[r2SCAN on r2SCAN+rVV10 geometries] α-cristobalite SiO2(101) slab with single (Q3) silanols at a coverage of 4.9 nm⁻², adsorbed product of the step O-SiHCl2* + H2O → O-SiHCl(OH)* + HCl (earlier: SiHCl3 binds at O-H and loses Cl as HCl), surface concentration Γ = 0.61 nm⁻² (remark: the product may have lower forms): adsorbate-induced vacuum level shift relative to the adsorbate-free surface = 0.02 eV